First-principles data

At the GGA-PBE level, ScInGa2N4 in Pm (+4.5% uniaxial strain along [100], other dimensions held) shows a strain-induced change in total energy of 18.41 meV/atom and a uniaxial stress (+ tensile, − compressive) of 9.593 GPa.
At the SevenNet-0 (machine-learned potential) level, Ga<sub>3</sub>N<sub>2</sub>As in Imm2 (+2.25% shear deformation between [100] and [010]) shows a strain-induced change in total energy of 0.509 meV/atom and a tangential stress of 0.463 GPa.
At the GGA-PBE level, LaTaN<sub>2</sub>F<sub>2</sub> in Cmc2<sub>1</sub> (+2.25% shear deformation between [001] and [010]) shows a strain-induced change in total energy of 0.942 meV/atom and a tangential stress of 0.889 GPa.
According to MACE-MPA-0 (machine-learned potential), Mo<sub>5</sub>Cr<sub>2</sub> in Fmmm (-1% (001) biaxial strain) has a strain-induced change in total energy of 4.430 meV/atom and a mean in-plane normal stress in the tension-positive convention of -4.935 GPa.
At the BLYP level, a sheet of Si3H (-1% biaxial strain in its plane) shows a strain-induced change in total energy of 2.346 meV/atom and a mean in-plane 2D stress (positive = tensile) of -2.075 N/m.
At the MACE-MPA-0 (machine-learned potential) level, W<sub>2</sub>VCrN<sub>4</sub> in Pmm2 (under uniaxial strain of +2% in the [100] direction) shows a strain-induced change in total energy of 4.887 meV/atom and a uniaxial stress (+ tensile, − compressive) of 8.252 GPa.
According to PBE+D3(BJ), bismuthinite (Bi2S3) in Pnma (+2.4% biaxial strain in the (001) plane, other dimensions held) has a strain-induced change in total energy of 7.395 meV/atom and a mean in-plane normal stress in the tension-positive convention of 2.033 GPa.
At the GGA-PBE level, Mg<sub>3</sub>CTe in Pm-3m (-0.8% (001) biaxial strain) shows a strain-induced change in total energy of 1.224 meV/atom and a mean in-plane normal stress in the tension-positive convention of -1.118 GPa.
At the GGA-PBE level, GeSi5N8 in Pm (-3.6% biaxial strain in the (001) plane) shows a strain-induced change in total energy of 40.88 meV/atom and a mean in-plane normal stress in the tension-positive convention of -17.06 GPa.
According to SevenNet-l3i5 (machine-learned potential), lonsdaleite germanium (+3.6% (0001) biaxial strain) has a strain-induced change in total energy of 17.35 meV/atom and a mean in-plane normal stress in the tension-positive convention of 3.040 GPa.
According to GGA-PBEsol, Al<sub>4</sub>PAs<sub>3</sub> in P-43m (under uniaxial strain of +1% in the [001] direction) has a strain-induced change in total energy of 0.507 meV/atom and a uniaxial stress (+ tensile, − compressive) of 0.760 GPa.
At the PET-MAD-S 1.6 (machine-learned potential) level, TaNb4N5 in Cm (+3% biaxial strain in the (001) plane, other dimensions held) shows a strain-induced change in total energy of 40.47 meV/atom and a mean in-plane normal stress in the tension-positive convention of 19.23 GPa.